Relaxed structures from a DFT study of the reaction O-H* + Ta(OEt)5 → O-Ta(OEt)4* + EtOH (first ligand exchange) on hydroxylated α-Al2O3(0001), with 15.3 bridging OH per nm²

They can include metastable forms, forms that only their symmetry keeps from distorting, and reference structures, such as a clean host or a free molecule. Many lattices were held, and may come from another functional. Learned potentials proposed many of the starting structures, and made any amorphous part.

A slab (49 Al, 8 C, 40 H, 88 O and 1 Ta atoms), relaxed in r2SCAN+rVV10 with the first 35 atoms held:
186
Lattice="12.5758 0 0 -6.2879 10.891 0 0 0 27.5" pbc="T T F"
Al 0.001 0 6
Al 8.085 1.556 6
Al 3.594 3.112 6
Al -0.897 4.668 6
Al 7.187 6.224 6
Al 2.696 7.78 6
Al -1.796 9.335 6
O 11.002 0.59 6.137
O 1.299 1.069 6.137
O 3.871 1.453 6.137
O 6.511 2.146 6.137
O 9.383 2.625 6.137
O -0.621 3.009 6.137
O 2.019 3.702 6.137
O 4.892 4.181 6.137
O 7.464 4.565 6.137
O -2.472 5.258 6.137
O 0.401 5.737 6.137
O 2.972 6.121 6.137
O 5.612 6.814 6.137
O -4.091 7.293 6.137
O -1.519 7.677 6.137
O 1.121 8.369 6.137
O 3.994 8.848 6.137
O 6.565 9.233 6.137
O -3.37 9.925 6.137
O -0.498 10.404 6.137
O 2.074 10.788 6.137
Al 5.39 1.038 7.002
Al 0.899 2.594 7.002
Al 8.984 4.149 7.002
Al 4.492 5.705 7.002
Al 0.001 7.261 7.002
Al -4.49 8.817 7.002
Al 3.594 10.373 7.002
Al 2.695 0.517 7.279
Al 10.78 2.074 7.28
Al 6.291 3.631 7.281
Al 1.796 5.186 7.275
Al -2.695 6.743 7.28
Al 5.392 8.298 7.28
Al 0.898 9.857 7.279
O 4.277 0.069 8.279
O 6.788 0.562 8.28
O 9.599 0.933 8.279
O -0.216 1.62 8.279
O 2.296 2.112 8.271
O 5.109 2.49 8.279
O 7.87 3.178 8.283
O 10.38 3.67 8.28
O 0.612 4.043 8.272
O 3.381 4.735 8.275
O 5.89 5.225 8.281
O 8.702 5.597 8.283
O -1.119 6.293 8.274
O 1.398 6.785 8.274
O 4.21 7.155 8.276
O 6.972 7.842 8.281
O -3.094 8.338 8.277
O -0.285 8.713 8.279
O 2.478 9.404 8.28
O 4.992 9.893 8.278
O -4.773 10.263 8.275
Al 3.594 3.107 9.137
Al -0.902 4.668 9.147
Al 2.696 7.782 9.141
Al 8.088 1.557 9.156
Al 7.193 6.221 9.156
Al -1.802 9.339 9.153
Al -6.282 10.885 9.153
Al 5.388 1.039 9.614
Al 0.893 2.578 9.603
Al 8.982 4.151 9.62
Al 4.499 5.705 9.601
Al -0.017 7.276 9.598
Al -4.488 8.813 9.614
Al 3.596 10.374 9.609
O 2.206 3.606 10.427
O 0.199 5.637 10.425
O 2.971 6.343 10.447
O 8.365 0.126 10.461
O 11.188 0.472 10.467
O 1.114 0.948 10.452
O 3.864 1.678 10.455
O 6.692 2.036 10.476
O 9.202 2.522 10.476
O -0.612 3.227 10.466
O 4.691 4.083 10.479
O 7.456 4.785 10.468
O -2.279 5.14 10.483
O 5.797 6.7 10.466
O 8.301 7.18 10.47
O -1.526 7.902 10.463
O 1.306 8.253 10.468
O 3.811 8.736 10.458
O 6.567 9.448 10.464
O -3.182 9.813 10.466
O -0.678 10.297 10.463
Al 1.765 5.196 11.267
Al 2.699 0.511 11.413
Al 10.79 2.062 11.404
Al 6.282 3.627 11.41
Al -2.692 6.733 11.408
Al 5.398 8.291 11.395
Al 0.911 9.861 11.38
Al 12.561 0.004 11.718
Al 8.069 1.583 11.727
Al 3.56 3.122 11.691
Al -0.893 4.655 11.726
Al 7.158 6.238 11.724
Al 2.7 7.799 11.708
Al -1.802 9.344 11.716
O 2.404 2.018 12.521
O 6.945 0.441 12.609
O 9.605 1.099 12.578
O -0.408 1.52 12.621
H 0.363 2.114 12.646
O 5.08 2.676 12.574
O 7.656 3.097 12.636
O -1.983 3.522 12.646
O 0.676 4.333 12.589
O 3.107 4.686 12.627
O 6.019 5.113 12.606
O 8.687 5.755 12.577
O -1.322 6.179 12.571
O 1.586 6.644 12.614
H 0.705 7.065 12.643
O 4.215 7.3 12.553
O 6.763 7.76 12.628
O -2.948 8.222 12.595
H 7.514 8.381 12.648
O -0.25 8.868 12.573
O 2.281 9.314 12.611
O 5.135 9.766 12.599
O -4.768 10.431 12.581
O -2.215 10.857 12.627
H 4.799 0.611 12.679
H 8.398 3.726 12.669
H 3.853 5.32 12.698
H 3.037 9.928 12.654
H 7.345 0.17 13.441
H 5.505 9.49 13.442
H 9.768 1.398 13.474
H 2.508 2.109 13.484
H 5.165 2.899 13.503
H -1.523 3.249 13.45
H 6.379 4.835 13.453
H 8.838 5.992 13.493
H -1.001 6.408 13.456
H 4.282 7.535 13.48
H -2.669 8.03 13.492
H -0.129 9.224 13.457
H -4.603 10.746 13.472
Ta 1.492 4.898 14.268
O 2.593 3.329 14.815
H 1.179 8.211 14.805
H 4.873 6.283 14.921
O 0.277 6.352 14.874
H -1.33 8.518 15.083
O 2.859 5.946 15.2
H 3.67 0.957 15.288
O 0.178 3.861 15.263
H 4.44 4.657 15.456
H -1.535 4.988 15.52
C 0.591 7.581 15.491
C 4.19 5.724 15.581
C -0.682 8.279 15.934
H 4.738 2.187 15.98
H -1.629 3.272 15.975
C -0.983 4.164 15.995
C 3.771 1.687 16.099
C 2.635 2.693 16.071
H 1.669 2.202 16.261
H 1.235 7.395 16.361
H -0.451 9.218 16.446
H -1.249 7.643 16.62
H 2.77 3.441 16.868
C 4.405 6.153 17.02
H 3.784 1.146 17.05
H 4.174 7.215 17.141
H 5.443 5.988 17.324
C -0.647 4.528 17.428
H -0.006 5.414 17.445
H 3.753 5.585 17.689
H -0.114 3.708 17.917
H -1.555 4.741 18

A slab (49 Al, 8 C, 40 H, 88 O and 1 Ta atoms), relaxed in r2SCAN+rVV10 with the first 35 atoms held:
186
Lattice="12.5758 0 0 -6.2879 10.891 0 0 0 27.5" pbc="T T F"
Al 0.001 0 6
Al 8.085 1.556 6
Al 3.594 3.112 6
Al -0.897 4.668 6
Al 7.187 6.224 6
Al 2.696 7.78 6
Al -1.796 9.335 6
O 11.002 0.59 6.137
O 1.299 1.069 6.137
O 3.871 1.453 6.137
O 6.511 2.146 6.137
O 9.383 2.625 6.137
O -0.621 3.009 6.137
O 2.019 3.702 6.137
O 4.892 4.181 6.137
O 7.464 4.565 6.137
O -2.472 5.258 6.137
O 0.401 5.737 6.137
O 2.972 6.121 6.137
O 5.612 6.814 6.137
O -4.091 7.293 6.137
O -1.519 7.677 6.137
O 1.121 8.369 6.137
O 3.994 8.848 6.137
O 6.565 9.233 6.137
O -3.37 9.925 6.137
O -0.498 10.404 6.137
O 2.074 10.789 6.137
Al 5.391 1.038 7.002
Al 0.899 2.594 7.002
Al 8.984 4.149 7.002
Al 4.492 5.705 7.002
Al 0.001 7.261 7.002
Al -4.491 8.817 7.002
Al 3.594 10.373 7.002
Al 2.695 0.519 7.282
Al 10.78 2.073 7.279
Al 6.289 3.629 7.279
Al 1.799 5.186 7.279
Al -2.696 6.743 7.275
Al 5.39 8.299 7.28
Al 0.901 9.856 7.278
O 4.277 0.07 8.28
O 6.788 0.558 8.276
O 9.6 0.93 8.277
O -0.215 1.622 8.279
O 2.295 2.123 8.291
O 5.11 2.49 8.283
O 7.871 3.175 8.278
O 10.379 3.669 8.274
O 0.619 4.043 8.284
O 3.378 4.727 8.283
O 5.886 5.22 8.28
O 8.699 5.599 8.273
O -1.12 6.292 8.27
O 1.399 6.781 8.276
O 4.204 7.15 8.277
O 6.974 7.847 8.272
O -3.091 8.341 8.274
O -0.283 8.713 8.276
O 2.48 9.401 8.276
O 4.992 9.893 8.277
O -4.772 10.268 8.277
Al -0.906 4.667 9.137
Al 7.186 6.224 9.143
Al -1.797 9.339 9.148
Al 8.088 1.55 9.15
Al 3.602 3.109 9.166
Al 2.696 7.78 9.153
Al -6.285 10.89 9.155
Al 5.391 1.04 9.613
Al 0.897 2.591 9.615
Al 8.974 4.144 9.605
Al 4.495 5.7 9.61
Al -0.005 7.276 9.592
Al -4.493 8.82 9.605
Al 3.596 10.365 9.608
O 0.177 5.635 10.425
O 5.808 6.716 10.437
O 8.367 0.117 10.46
O 11.188 0.471 10.465
O 1.109 0.959 10.46
O 3.865 1.679 10.46
O 6.704 2.032 10.461
O 9.2 2.517 10.463
O -0.626 3.231 10.458
O 2.209 3.618 10.511
O 4.675 4.075 10.496
O 7.463 4.788 10.452
O -2.297 5.14 10.462
O 2.97 6.303 10.47
O 8.311 7.187 10.451
O -1.515 7.903 10.457
O 1.315 8.245 10.454
O 3.806 8.727 10.455
O 6.567 9.455 10.46
O -3.18 9.811 10.463
O -0.675 10.298 10.465
Al 1.714 5.206 11.314
Al 2.695 0.51 11.389
Al 10.782 2.062 11.382
Al 6.293 3.635 11.393
Al -2.689 6.744 11.373
Al 5.397 8.29 11.394
Al 0.921 9.835 11.377
Al 12.553 0.002 11.729
Al 8.065 1.575 11.718
Al -0.944 4.674 11.707
Al 7.191 6.246 11.702
Al 2.716 7.768 11.732
Al -1.806 9.356 11.713
Al 3.575 3.127 11.761
O 5.144 2.622 12.537
O 0.612 4.238 12.544
O 6.018 5.141 12.489
O 1.573 6.62 12.523
O 6.967 0.421 12.625
H 4.807 0.617 12.626
O 9.607 1.098 12.565
O -0.417 1.534 12.624
O 2.419 1.97 12.554
H 0.352 2.134 12.628
O 7.653 3.09 12.628
O -2.035 3.542 12.624
O 8.725 5.763 12.556
O -1.309 6.212 12.611
H 4.499 6.411 12.603
H -0.56 6.835 12.598
O 4.25 7.35 12.601
O 6.794 7.761 12.611
O -2.926 8.219 12.605
H 7.537 8.39 12.63
O -0.266 8.867 12.57
O 2.285 9.292 12.618
O 5.119 9.765 12.579
O -4.766 10.414 12.563
O -2.213 10.867 12.628
H 8.387 3.726 12.678
H 3.057 9.886 12.651
O 3.224 4.463 13.033
H 7.439 0.112 13.405
H 5.416 2.724 13.449
H -1.584 3.234 13.417
H 0.741 4.59 13.434
H 5.895 5.033 13.441
H -2.509 7.921 13.418
H 5.383 9.403 13.429
H 9.771 1.381 13.465
H 2.702 1.823 13.467
H 8.854 6.062 13.457
H 1.66 6.395 13.459
H -0.118 9.207 13.454
H -4.592 10.686 13.465
H 5.367 0.888 14.943
Ta 3.323 4.501 14.914
O 5.102 5.186 14.95
H -1.062 5.333 14.947
O 1.618 5.448 14.939
O 3.299 2.592 15.066
H 7.693 4.9 15.113
H 6.159 6.916 15.093
C 5.957 6.029 15.707
H 0.588 7.044 15.685
C 5.186 1.353 15.917
C -0.573 5.237 15.921
C 0.745 5.984 15.926
H 3.108 0.777 15.967
H 5.796 2.26 15.991
C 7.239 5.289 16.029
C 3.717 1.683 16.076
H -0.409 4.177 16.139
H 7.952 5.959 16.519
H 5.434 6.338 16.621
H 5.508 0.66 16.7
H 7.047 4.443 16.695
H -1.24 5.644 16.687
O 3.308 4.663 16.854
H 1.232 5.926 16.906
H 3.509 2.121 17.059
C 3.274 4.752 18.247
H 5.401 5.015 18.538
H 3.026 5.784 18.541
H 4.866 3.329 18.588
H 2.469 4.109 18.635
C 4.6 4.351 18.871
H 4.54 4.404 19.962
